Computed values

At the PBE0 level, CsCl-type SrTe in Pm-3m shows an atomic volume of 33.6 Å³/atom.
At the r2SCAN meta-GGA level, Mg2AgAlSe4 in I-42m (+1.6% biaxial strain parallel to (001)) (remark: without LO-TO splitting) shows a highest-frequency Γ mode without LO–TO splitting of 352 1/cm.
At the HSE06 hybrid DFT level, Ba2AgCuSb2 in P-6m2 (constrained to the Ba2AgCuAs2 lattice) shows a lowest ω_opt(Γ) (< 0 if imaginary) of 52.27 1/cm.
According to PET-OMAD-S (machine-learned potential), HfSi2C3 in Pmm2 has a lowest ω_opt(Γ) (< 0 if imaginary) of 71.68 1/cm.
According to DFT (PBEsol), RbCoSe2 in I-4m2 has an atomic volume of 24.3 Å³/atom.
According to vdW-DF3-opt1, Rb2GaScO4 in P2/m (remark: doubtful) has a mh* (harmonic average over directions) of 1.201 m₀.
At the r²SCAN-L level, Sc6O in P-31m shows an electronic DOS in a window of about ±0.2 eV centered on the Fermi energy of 1.505 states/eV per atom.
According to DFT (PBEsol), CdBeZn2O4 in I-42m has a mh* (harmonic average over directions) of 0.597 m₀, an arithmetic mean of the Voigt and Reuss shear moduli of 48.42 GPa, a Young's modulus (Voigt–Reuss–Hill average) of 130.8 GPa, an elastic stiffness c11 of 211.0 GPa and an elastic stiffness c12 of 135.2 GPa.
At the HSE06 hybrid DFT level, alpha-PbBiVO5 (-1.5% [001] uniaxial strain, lateral dimensions fixed) shows a calculated minimum direct energy gap of 4.042 eV.
According to optB88-vdW, ZrInSi2 in P4/mmm (remark: doubtful) has a mean carrier speed at the Fermi energy of 5.986 10⁵ m/s.
At the r²SCAN-L level, Cs2AuF in R-3m shows an atomic volume of 35.7 Å³/atom.
According to rVV10, Ti2TaAl in Fm-3m has an electronic DOS in a window of about ±0.2 eV centered on the Fermi energy of 1.093 states/eV per atom and a mean carrier speed at the Fermi energy of 2.953 10⁵ m/s.
At the HSE06 hybrid DFT level, La2CdO2 in I4/mmm (constrained to the La2ZnO2 lattice) (remark: without LO-TO splitting) shows a highest-frequency Γ mode without LO–TO splitting of 405 1/cm.
According to MACE-MPA-0 (machine-learned potential), Fe3Zn in Pm-3m (remark: without LO-TO splitting) has a highest-frequency Γ mode without LO–TO splitting of 231 1/cm.
At the DFT (PBEsol) level, ordered Si0.5Ge0.5 in P4322 (+2.4% [001] uniaxial strain, lateral dimensions fixed) shows a calculated minimum direct energy gap of 0.407 eV.
According to DFT-LDA, OsPt5 in Cmmm (remark: doubtful: it includes the strain energy of another functional's geometry) has a ΔHf of 0.09 eV/atom.
According to HSE06 hybrid DFT, Rb4NaH5 in R-3m has an incompressibility of 13 GPa.
At the HSE12s level, Sc6AlN7 in Immm shows an incompressibility of 229 GPa.
According to r2SCAN meta-GGA, Sr2RuH6 in Fm-3m (biaxially strained by +3% in the (001) plane, cell otherwise fixed) has a calculated bandgap energy of 2.50 eV.
According to optB86b-vdW, HfPtPd2 in I4/mmm has a calculated bandgap energy of 0.00 eV.
At the PET-OMat-S (machine-learned potential) level, LaZn3Al in I4mm shows an arithmetic mean of the Voigt and Reuss shear moduli of 34.81 GPa, a Young's modulus (Voigt–Reuss–Hill average) of 88.98 GPa, an elastic stiffness c11 of 120.0 GPa, an elastic stiffness c12 of 27.65 GPa, an elastic stiffness c13 of 53.66 GPa and an elastic stiffness c33 of 91.37 GPa.
According to DFT (PBEsol), Ti2NbAl5 in Pmmm has an electronic DOS in a window of about ±0.2 eV centered on the Fermi energy of 0.440 states/eV per atom, an arithmetic mean of the Voigt and Reuss shear moduli of 84.13 GPa, a Young's modulus (Voigt–Reuss–Hill average) of 205.8 GPa, a Voigt-Reuss-Hill Poisson ratio ν_VRH of 0.223, an isotropic aggregate VP of 7.445 km/s and a shear sound speed (polycrystalline) of 4.443 km/s.
According to DFT (PBEsol), FeAlGe in P4/nmm (shear strain of +6.75% between the [110] and [001] directions) (remark: without LO-TO splitting) has a highest-frequency Γ mode without LO–TO splitting of 356 1/cm.
At the PET-OMat-S (machine-learned potential) level, TiNbNi2Zn2 in P-3m1 (+1% uniaxial strain along [1-100]) (remark: without LO-TO splitting) shows a highest-frequency Γ mode without LO–TO splitting of 314 1/cm.
At the DFT (PBEsol) level, InAl4P4Sb in R3m (uniaxially strained by -1.5% along [11-20]) (remark: without LO-TO splitting) shows a highest-frequency Γ mode without LO–TO splitting of 446 1/cm.
According to r2SCAN meta-GGA, ScKTe2 in P-421m has an atomic volume of 34.5 Å³/atom.
According to r2SCAN meta-GGA, BeCd4S5 in I-4 (at 0.5 GPa) has an ε(0) of 9.0.
At the DFT-LDA level, Cu3AsS4 in P-43m (at 0.5 GPa) shows a lowest ω_opt(Γ) (< 0 if imaginary) of 79.86 1/cm.
According to DFT (PBEsol), LaCu2Sn3 in P6/mmm has a ΔHf of -0.24 eV/atom.
At the PET-MAD-S 1.6 (machine-learned potential) level, RbCdTlCl6 in P312 shows an arithmetic mean of the Voigt and Reuss shear moduli of 6.37 GPa, a Young's modulus (Voigt–Reuss–Hill average) of 16.80 GPa, an elastic stiffness c11 of 31.41 GPa, an elastic stiffness c12 of 16.16 GPa, an elastic stiffness c13 of 10.87 GPa and an elastic stiffness c33 of 14.62 GPa.
According to DFT-LDA, BaMg5P4 in P-3m1 has a ΔHf of -0.82 eV/atom.
According to rev-vdW-DF2, WNb in Fd-3m has an atomic volume of 16.7 Å³/atom.